LiF5 (lithium fluoride) [No. 141] was studied in DFT-PBEsol, where its ΔHf equals -0.82 eV per atom.

Within r2SCAN-L, intermetallic HfNbZn6 [No. 123] (remark: doubtful: it includes the strain energy of another functional's geometry) is found to have a ΔHf of -0.18 eV per atom.